isolated neutral Be–Se atom pair, lowest-energy spin-unrestricted solution found / scalar-relativistic r2SCAN / difference between the numbers of majority- and minority-spin electrons at 0.4 Å: 0.00 / difference between the numbers of majority- and minority-spin electrons at 0.45 Å: 0.00 / difference between the numbers of majority- and minority-spin electrons at 0.5 Å: 0.00 / difference between the numbers of majority- and minority-spin electrons at 0.6 Å: 0.00 / difference between the numbers of majority- and minority-spin electrons at 0.7 Å: 0.00 / difference between the numbers of majority- and minority-spin electrons at 0.8 Å: 0.00
an isolated pair of neutral Co and In atoms, lowest electronic state found, spin-unrestricted / scalar-relativistic Hartree-Fock (remark: unlike r2SCAN's) / difference between the numbers of majority- and minority-spin electrons at 0.3 Å: 2 / difference between the numbers of majority- and minority-spin electrons at 0.9 Å: 4 / difference between the numbers of majority- and minority-spin electrons at 1 Å: 4 / difference between the numbers of majority- and minority-spin electrons at 1.2 Å: 2 / difference between the numbers of majority- and minority-spin electrons at 1.3 Å: 4 / difference between the numbers of majority- and minority-spin electrons at 1.4 Å: 4
an isolated pair of neutral Ru and Cs atoms, lowest electronic state found, spin-unrestricted / scalar-relativistic MP2 (remark: unlike r2SCAN's) / difference between the numbers of majority- and minority-spin electrons at 2.4 Å: 1
isolated neutral P–Sr atom pair, lowest-energy spin-unrestricted solution found / scalar-relativistic r2SCAN / difference between the numbers of majority- and minority-spin electrons at 1.8 Å: 1 / difference between the numbers of majority- and minority-spin electrons at 2 Å: 1 / difference between the numbers of majority- and minority-spin electrons at 2.2 Å: 1 / difference between the numbers of majority- and minority-spin electrons at 2.4 Å: 1
isolated neutral C–V atom pair, lowest-energy spin-unrestricted solution found / scalar-relativistic ωB97M-V (remark: unlike r2SCAN's) / difference between the numbers of majority- and minority-spin electrons at 0.9 Å: 1
isolated neutral Tc–Ru atom pair, lowest-energy spin-unrestricted solution found / scalar-relativistic MP2 (remark: unlike r2SCAN's) / difference between the numbers of majority- and minority-spin electrons at 0.45 Å: 3 / difference between the numbers of majority- and minority-spin electrons at 0.7 Å: 3 / difference between the numbers of majority- and minority-spin electrons at 1.4 Å: 3 / difference between the numbers of majority- and minority-spin electrons at 1.5 Å: 3
isolated neutral La–Tl atom pair, lowest-energy spin-unrestricted solution found / scalar-relativistic MP2 (remark: unlike r2SCAN's) / difference between the numbers of majority- and minority-spin electrons at 1 Å: 2 / difference between the numbers of majority- and minority-spin electrons at 2.4 Å: 0.00
isolated neutral W–Au atom pair, lowest-energy spin-unrestricted solution found / scalar-relativistic r2SCAN / difference between the numbers of majority- and minority-spin electrons at 0.45 Å: 1 / difference between the numbers of majority- and minority-spin electrons at 0.5 Å: 3 / difference between the numbers of majority- and minority-spin electrons at 0.6 Å: 3 / difference between the numbers of majority- and minority-spin electrons at 0.7 Å: 5 / difference between the numbers of majority- and minority-spin electrons at 0.8 Å: 5 / difference between the numbers of majority- and minority-spin electrons at 0.9 Å: 5
isolated neutral F–Os atom pair, lowest-energy spin-unrestricted solution found / scalar-relativistic ωB97M-V (remark: unlike r2SCAN's) / difference between the numbers of majority- and minority-spin electrons at 0.6 Å: 1
isolated neutral Zn–Mo atom pair, lowest-energy spin-unrestricted solution found / scalar-relativistic r2SCAN / difference between the numbers of majority- and minority-spin electrons at 2.2 Å: 6 / difference between the numbers of majority- and minority-spin electrons at 2.4 Å: 6 / difference between the numbers of majority- and minority-spin electrons at 2.6 Å: 6
an isolated pair of neutral P and Ir atoms, lowest electronic state found, spin-unrestricted / scalar-relativistic Hartree-Fock (remark: unlike r2SCAN's) / difference between the numbers of majority- and minority-spin electrons at 1.2 Å: 2 / difference between the numbers of majority- and minority-spin electrons at 1.8 Å: 2 / difference between the numbers of majority- and minority-spin electrons at 2 Å: 4
isolated neutral Cl–Lu atom pair, lowest-energy spin-unrestricted solution found / scalar-relativistic CCSD(T) (remark: less sure, as one determinant describes the pair poorly; unlike r2SCAN's) / difference between the numbers of majority- and minority-spin electrons at 1 Å: 2
isolated neutral Si–Br atom pair, lowest-energy spin-unrestricted solution found / scalar-relativistic r2SCAN / difference between the numbers of majority- and minority-spin electrons at 1.1 Å: 1 / difference between the numbers of majority- and minority-spin electrons at 1.2 Å: 1 / difference between the numbers of majority- and minority-spin electrons at 1.3 Å: 1 / difference between the numbers of majority- and minority-spin electrons at 1.4 Å: 1 / difference between the numbers of majority- and minority-spin electrons at 1.5 Å: 1 / difference between the numbers of majority- and minority-spin electrons at 1.6 Å: 1
isolated neutral In–Bi atom pair, lowest-energy spin-unrestricted solution found / scalar-relativistic LDA (remark: unlike r2SCAN's) / difference between the numbers of majority- and minority-spin electrons at 0.45 Å: 2 / difference between the numbers of majority- and minority-spin electrons at 0.5 Å: 2 / difference between the numbers of majority- and minority-spin electrons at 0.9 Å: 0.00 / difference between the numbers of majority- and minority-spin electrons at 2.2 Å: 0.00
isolated neutral Cl–Ta atom pair, lowest-energy spin-unrestricted solution found / scalar-relativistic CCSD(T) (remark: less sure, as one determinant describes the pair poorly; unlike r2SCAN's) / difference between the numbers of majority- and minority-spin electrons at 1.8 Å: 2 / difference between the numbers of majority- and minority-spin electrons at 2 Å: 2
isolated neutral Cl–Hg atom pair, lowest-energy spin-unrestricted solution found / scalar-relativistic r2SCAN / difference between the numbers of majority- and minority-spin electrons at 0.7 Å: 1 / difference between the numbers of majority- and minority-spin electrons at 0.8 Å: 1 / difference between the numbers of majority- and minority-spin electrons at 0.9 Å: 1 / difference between the numbers of majority- and minority-spin electrons at 1 Å: 1 / difference between the numbers of majority- and minority-spin electrons at 1.1 Å: 1 / difference between the numbers of majority- and minority-spin electrons at 1.2 Å: 1
isolated neutral Cs–Pt atom pair, lowest-energy spin-unrestricted solution found / scalar-relativistic r2SCAN (remark: spin-contaminated, so the true ground state's may differ) / difference between the numbers of majority- and minority-spin electrons at 0.9 Å: 1
isolated neutral Li–Pt atom pair, lowest-energy spin-unrestricted solution found / scalar-relativistic r2SCAN / difference between the numbers of majority- and minority-spin electrons at 0.9 Å: 1 / difference between the numbers of majority- and minority-spin electrons at 1 Å: 1 / difference between the numbers of majority- and minority-spin electrons at 1.1 Å: 1 / difference between the numbers of majority- and minority-spin electrons at 1.2 Å: 1 / difference between the numbers of majority- and minority-spin electrons at 1.3 Å: 1 / difference between the numbers of majority- and minority-spin electrons at 1.4 Å: 1
isolated neutral Na–P atom pair, lowest-energy spin-unrestricted solution found / scalar-relativistic r2SCAN / difference between the numbers of majority- and minority-spin electrons at 0.5 Å: 2 / difference between the numbers of majority- and minority-spin electrons at 0.6 Å: 0.00 / difference between the numbers of majority- and minority-spin electrons at 0.7 Å: 0.00 / difference between the numbers of majority- and minority-spin electrons at 0.8 Å: 0.00 / difference between the numbers of majority- and minority-spin electrons at 0.9 Å: 0.00 / difference between the numbers of majority- and minority-spin electrons at 1 Å: 0.00
isolated neutral Zr–Xe atom pair, lowest-energy spin-unrestricted solution found / scalar-relativistic CCSD(T) (remark: unlike r2SCAN's) / difference between the numbers of majority- and minority-spin electrons at 3.25 Å: 2
system of two uncharged Rh atoms in free space, lowest-energy spin-unrestricted solution found / scalar-relativistic MP2 (remark: unlike r2SCAN's) / difference between the numbers of majority- and minority-spin electrons at 1.3 Å: 0.00 / difference between the numbers of majority- and minority-spin electrons at 2 Å: 2
an isolated pair of neutral O and Kr atoms, lowest electronic state found, spin-unrestricted / scalar-relativistic r2SCAN / difference between the numbers of majority- and minority-spin electrons at 1.2 Å: 0.00 / difference between the numbers of majority- and minority-spin electrons at 1.3 Å: 0.00 / difference between the numbers of majority- and minority-spin electrons at 1.4 Å: 0.00 / difference between the numbers of majority- and minority-spin electrons at 1.5 Å: 0.00 / difference between the numbers of majority- and minority-spin electrons at 1.6 Å: 0.00 / difference between the numbers of majority- and minority-spin electrons at 1.8 Å: 0.00
an isolated pair of neutral La and Os atoms, lowest electronic state found, spin-unrestricted / scalar-relativistic MP2 (remark: less sure, as one determinant describes the pair poorly; unlike r2SCAN's) / difference between the numbers of majority- and minority-spin electrons at 0.8 Å: 1
isolated neutral Ne–Na atom pair, lowest-energy spin-unrestricted solution found / scalar-relativistic MP2 (remark: unlike r2SCAN's) / difference between the numbers of majority- and minority-spin electrons at 0.1 Å: 1 / difference between the numbers of majority- and minority-spin electrons at 0.5 Å: 1